Relaxed structures from a DFT study of the aqueous cleavage of the Ti-O bond of Ti(OH)3-OTi(OH)3 (a cluster model of TiO2) by HF; 1 further explicit water

They can include metastable forms and fragments. Learned potentials proposed many of the starting structures.

The reactants' complex (1 F, 9 H, 8 O and 2 Ti atoms, singlet), relaxed in B3LYP-D4 in a continuum of water:
20
pbc="F F F"
O 0.713 -2.037 -1.633
Ti 0.804 -1.591 0.205
O -0.755 -1.934 0.986
O 2.144 -2.518 1.019
O 1.136 0.176 0.258
Ti 0.397 1.805 -0.091
O 1.705 3.061 0.009
O -0.377 1.75 -1.71
O -0.938 2.16 1.136
F 0.044 -0.415 -3.281
O -2.483 -0.06 1.645
H 0.554 -2.951 -1.922
H -1.971 0.774 1.511
H 2.001 -3.229 1.664
H 1.87 3.763 -0.641
H -0.245 1.012 -2.352
H -0.767 2.676 1.941
H 0.326 -1.125 -2.598
H -2.717 -0.068 2.586
H -1.44 -1.249 1.268

The products' complex (1 F, 9 H, 8 O and 2 Ti atoms, singlet), relaxed in B3LYP-D4 in a continuum of water:
20
pbc="F F F"
O -3.605 0.037 1.181
Ti -1.881 -0.143 0.661
O -1.758 -0.165 -1.179
O -1.146 -1.736 1.276
O -0.857 1.161 1.29
Ti 2.057 -0.969 -0.885
O 2.838 0.519 -0.114
O 0.786 -0.361 -1.977
O 1.356 -2.019 0.37
F 3.307 -1.899 -1.817
O 1.045 2.575 0.157
H -3.971 0.759 1.717
H -2.463 0.109 -1.787
H -1.672 -2.553 1.29
H 3.344 0.441 0.712
H -0.185 -0.272 -1.756
H 0.428 -1.967 0.743
H 0.792 2.868 -0.731
H 1.739 1.885 0.014
H -0.155 1.729 0.838

An intermediate (1 F, 9 H, 8 O and 2 Ti atoms, singlet), relaxed in B3LYP-D4 in a continuum of water:
20
pbc="F F F"
O 1.187 -1.301 -1.527
Ti -0.049 0.02 -1.928
O 0.272 0.814 -3.542
O -1.706 -0.657 -1.943
O 0.152 1.153 -0.524
Ti 0.251 1.111 1.295
O -0.698 -0.283 2.069
O 1.601 2 2.146
O 1.784 -0.501 1.011
F -1.032 2.356 1.654
O -2.793 -1.113 0.452
H 1.029 -2.247 -1.679
H 1.112 1.239 -3.782
H -2.181 -0.835 -1.076
H -0.227 -1.071 2.385
H 2.556 1.845 2.083
H 2.715 -0.233 1.06
H 1.675 -0.932 0.124
H -3.562 -0.558 0.652
H -2.086 -0.806 1.07

An intermediate (1 F, 9 H, 8 O and 2 Ti atoms, singlet), relaxed in B3LYP-D4 in a continuum of water:
20
pbc="F F F"
O -1.848 1.413 -2.636
Ti -0.68 1.178 -1.261
O 1.089 1.304 -1.793
O -0.934 2.367 0.143
O -0.797 -0.383 -0.459
Ti 0.093 -1.41 0.887
O 0.132 0.594 1.968
O 0.356 -2.946 -0.095
O -1.411 -1.875 1.809
F 1.297 -1.758 2.257
O 1.95 -0.64 -0.079
H -2.464 0.755 -2.996
H 1.391 1.468 -2.7
H -0.807 3.325 0.061
H 0.995 0.851 2.327
H -0.337 -3.624 -0.121
H -2.306 -1.73 1.46
H 2.646 -0.337 0.524
H -0.201 1.374 1.462
H 1.834 0.073 -0.757

An intermediate (1 F, 9 H, 8 O and 2 Ti atoms, singlet), relaxed in B3LYP-D4 in a continuum of water:
20
pbc="F F F"
O 1.018 0.866 2.099
Ti 1.732 0.041 0.711
O 2.286 1.227 -0.574
O 3.103 -1.033 1.219
O 0.375 -0.962 -0.14
Ti -1.125 -0.474 -1.633
O -0.95 -2.227 -2.154
O -2.205 -0.109 -0.143
O 0.037 0.798 -2.202
F -2.445 -0.081 -2.837
O -1.573 1.033 2.223
H 0.012 0.983 2.206
H 2.33 2.189 -0.447
H 3.277 -1.292 2.139
H -0.091 -2.68 -2.154
H -3.16 -0.028 -0.296
H 0.89 1.03 -1.772
H 0.223 -1.858 0.208
H -1.83 0.635 1.348
H -1.904 1.944 2.199

An intermediate (1 F, 9 H, 8 O and 2 Ti atoms, singlet), relaxed in B3LYP-D4 in a continuum of water:
20
pbc="F F F"
O 1.917 1.639 -1.541
Ti 1.292 0.856 0.002
O 1.645 -0.991 0.265
O 2.555 1.454 1.162
O -0.267 0.065 -1.176
Ti -1.772 -1.087 -0.634
O -2.691 -1.348 -1.968
O -2.447 0.691 0.245
O -0.25 -2.525 -0.576
F -2.568 -1.999 0.783
O -0.16 1.679 0.91
H 2.688 1.403 2.12
H 2.298 -1.245 0.934
H 2.632 2.293 -1.498
H -0.397 -3.32 -0.038
H -3.093 0.626 0.968
H -1.632 1.186 0.599
H 0.019 2.195 1.711
H 0.581 -2.06 -0.22
H -0.35 0.486 -2.046

The products' complex (1 F, 9 H, 8 O and 2 Ti atoms, singlet), relaxed in B3LYP-D4 in a continuum of water:
20
pbc="F F F"
O -0.582 -1.655 1.713
Ti -1.865 -0.505 1.041
O 3.353 1.115 -1.088
O -1.241 1.158 1.518
O -1.833 -0.612 -0.743
Ti 1.891 0.037 -0.869
O 1.804 -0.684 0.779
O 0.408 0.065 -2.028
O 0.887 1.767 -0.005
F 2.574 -1.413 -1.786
O -3.518 -0.879 1.671
H -0.668 -2.622 1.681
H 3.693 1.349 -1.968
H -1.743 1.862 1.959
H -1.026 -0.353 -1.278
H 0.483 -0.489 -2.822
H 0.092 1.599 0.569
H 0.98 -1.096 1.151
H -4.306 -1.097 1.146
H 0.62 2.45 -0.641
